Computed values

AgCuHgGeS4 (space group I-4) | HSE | calculated band-gap energy 1.07 eV
RhLaS₃ (space group Pnma) | DD-RSH-CAM with spin-orbit coupling | calculated band-gap energy 1.12 eV